Calculated properties

Crystal & Symmetry & System & Functional & Remark & Result \\
\hline
NiGa2Al6 & P-62m & - & r2SCAN+rVV10 & - & N(E) within ~0.2 eV of EF 0.203 states/eV per atom \\
orthorhombic Hf2VSi2Ge & Cmmm & on the lattice of Ti2VSi2Ge & N12 & - & N(E) within ~0.2 eV of EF 0.523 states/eV per atom \\
MoZn2Al & P4/mmm & +3% shear strain between [100] and [001] & PBEsol & - & N(E) within ~0.2 eV of EF 0.652 states/eV per atom; average vF 3.346 10⁵ m/s; E(ε) − E(0) 4.225 meV per atom; σ_shear 3.176 GPa \\
monoclinic PtTlF6 & C2/m & - & rVV10 & doubtful: it relaxed to a cell whose proportions differ from the given one's by over 8% & N(E) within ~0.2 eV of EF 0.268 states/eV per atom; GH 17.08 GPa; aggregate Young's modulus Y (VRH) 45.10 GPa; VRH Poisson's ratio 0.321 \\
HfTi3Zn2 & P-3m1 & - & PBEsol+SOC & - & N(E) within ~0.2 eV of EF 1.472 states/eV per atom; maximum spin magnetic moment on a single atom 0.367 μB; maximum absolute local orbital moment 0.007 μB \\
L10 VIr & - & - & HSE06 & - & N(E) within ~0.2 eV of EF 0.770 states/eV per atom; average vF 5.889 10⁵ m/s \\
Pt3Pd2Cu & P-3m1 & - & r2SCAN & - & N(E) within ~0.2 eV of EF 1.468 states/eV per atom; Drude plasma energy ħω_p averaged over directions 6.675 eV; Drude plasma frequency for light polarized in the basal plane 7.343 eV; free-carrier plasma energy in the c direction 5.081 eV; direction-averaged resistivity scaling figure of merit (ρ0λ) 5.568 10⁻¹⁶ Ω m²; ρλ perpendicular to the c-axis 4.706 10⁻¹⁶ Ω m² \\
tetragonal HfTiMoPt & P4mm & - & TM & - & N(E) within ~0.2 eV of EF 0.718 states/eV per atom; average vF 3.583 10⁵ m/s \\